Calculated properties

| crystal | space group | theory | shortest distance from Sb to its first shell of neighbours [Å] | longest distance from Sb to its first shell of neighbours [Å] |
|---|---|---|---|---|
| BiSbSeTe$_{2}$ | P2$_{1}$/m | PBE+D3(BJ) | 2.719 | 3.236 |